{"compound": "CoBeGe2P4", "space_group": "I-4, no. 82", "method": "r²SCAN", "volume [Å³/atom]": 18.2}
{"compound": "YTa3O9", "space_group": "P21/m", "method": "r²SCAN", "shear modulus [GPa]": 93, "Young's modulus [GPa]": 231}
{"compound": "Bi4As3Se", "space_group": "Pm, no. 6", "method": "r2SCAN+rVV10", "magnetic moment [μB/atom]": 0.00}
{"compound": "LiTl7S8O24F8", "space_group": "Cm, no. 8", "method": "HSE", "magnetic moment [μB/atom]": 0.00}
{"compound": "TiFe6Ga6", "space_group": "Immm, no. 71", "method": "r²SCAN", "volume [Å³/atom]": 13.7}
{"compound": "ordered Mg0.5Hg0.25Zn0.25S", "space_group": "I-42m, no. 121", "method": "r²SCAN", "binding energy of a hydrogen-like donor [meV]": 41.7, "orbital radius of a hydrogen-like donor [Å]": 18.8, "static permittivity that screens a point charge": 9.2}
{"compound": "MoTc2B", "space_group": "Cmcm, no. 63", "method": "r²SCAN", "formation energy [eV/atom]": -0.32}
{"compound": "Pd4Se", "space_group": "P-421c", "system": "(102) surface", "method": "r²SCAN", "surface energy [J/m2]": 1.12}
{"compound": "PbMg24Ni7O32", "space_group": "Pm-3m, no. 221", "method": "r2SCAN+U", "magnetic moment [μB/atom]": 0.03}
{"compound": "CuHg2BS4 (100)", "space_group": "I-4, no. 82", "method": "r²SCAN", "ionization potential [eV]": 5.09}
{"compound": "CaV2O6", "space_group": "Pnma, no. 62", "method": "r²SCAN", "calculated band gap [eV]": 2.90}
{"compound": "ZrTiPd", "space_group": "P4/nmm", "system": "(103) surface", "method": "r2SCAN+rVV10", "work function [eV]": 4.10}
{"compound": "Mn5Al", "space_group": "Cmmm", "system": "(131) surface", "method": "r²SCAN", "surface energy [J/m2]": 1.62}
{"compound": "ordered CuIn0.5Ga0.5Te2", "space_group": "I-4, no. 82", "method": "r²SCAN", "electronic permittivity by r2SCAN": 11.75}
{"compound": "Fe3CoAl4", "space_group": "I4/mmm, no. 139", "method": "r²SCAN", "remark": "the magnetic order is undecided", "largest atomic moment [μB]": 2.22, "magnetisation [T]": 0.39, "size of the spin polarisation at Fermi level [%]": 70}
{"compound": "Li17RhTa18O36", "space_group": "P-3m1", "method": "r²SCAN", "volume [Å³/atom]": 9.7}